When Na5InS4 (100) (P2_1/m) (film 13.4 angstroms in thickness) is calculated with HSE06, the surface energy per unit area is 0.4 J m-2.

We ran HSE06 on V4AuCuC2 (11-20) (P-6m2) (film 4.3 angstroms in thickness) (remark: doubtful: it includes the strain energy of another functional's geometry) and found that its surface energy per unit area is 2.4 J m-2.

When Rh2CuAl (110) (Fm-3m) (film 4.2 angstroms in thickness) is calculated with r2SCAN, the surface energy per unit area is 2.1 J m-2.

When Hf3PTe3 (010) (P2_1/m) (film 9.6 angstroms in thickness) is calculated with HSE06 (remark: doubtful: it includes the strain energy of another functional's geometry), the surface energy per unit area is 1.0 J m-2.